two-atom system of uncharged S and Rb in free space, lowest-energy state found, zero impact parameter, as a function of c.m. collision energy | scalar-relativistic r2SCAN (remark: not checked against measurements) | distance of closest approach (at 1000 eV): 0.527 Å | distance of closest approach (at 3000 eV): 0.3505 Å